Computed values

| Formula | Case | Theory | Remark | Result |
|---|---|---|---|---|
| (0001) face of low quartz (α-SiO₂), terminated by geminal silanols at 9.7 per nm² | surface O atom (bonded to H and Si, and to Mo of the adsorbate; donating an H bond to O; 0.2 Å above the adsorbate-free surface's top heavy atom) beside intact adsorbed MoOCl4, θ = 0.70 nm⁻² | HSE06 ΔSCF on r2SCAN+rVV10 geometries | its lab check passed, but had no case like this | O 1s XPS peak position on a binding-energy scale zeroed at the adsorbate-free surface's vacuum level and calibrated with one measured line 538.69 eV; XPS chemical shift of O 1s from the substrate component 0.70 eV |
| clean α-Al₂O₃(0001) | surface O atom (bonded to 3 Al, and to Zn of the adsorbate; 0.2 Å below the adsorbate-free surface's top heavy atom; one of 3 alike) beside reacted ZnEt2 (split into C2H5Zn (on O) and C2H5 (on Al)), θ = 0.73 nm⁻² | r2SCAN ΔSCF on r2SCAN+rVV10 geometries | its lab check passed, but had no case like this; other products may be lower | O 1s XPS peak position on a binding-energy scale zeroed at the adsorbate-free surface's vacuum level and calibrated with one measured line 535.70 eV; XPS chemical shift of O 1s from the substrate component 0.36 eV; O 1s initial-state shift vs. the substrate line 0.17 eV; final-state relaxation term in BE(O 1s) − BE(substrate O 1s) 0.19 eV |
| hydroxyl-covered monoclinic HfO₂(1̄11) with OH densities of 2.3 nm⁻² (terminal) and 2.3 nm⁻² (bridging) | surface O atom (bonded to H and Hf, and to Zr of the adsorbate; level with the adsorbate-free surface's top heavy atom) beside intact adsorbed Zr(NMe2)4, θ = 0.76 nm⁻² | PBEsol ΔSCF on r2SCAN+rVV10 geometries | its lab check passed, but had no case like this; at best metastable, as a reacted form is lower | O 1s XPS peak position on a binding-energy scale zeroed at the adsorbate-free surface's vacuum level and calibrated with one measured line 536.88 eV; XPS chemical shift of O 1s from the substrate component 1.53 eV |